## HfCa₂O₄ (space group Pbam)
r2SCAN meta-GGA results
shear modulus: 76 GPa
Young's modulus: 192 GPa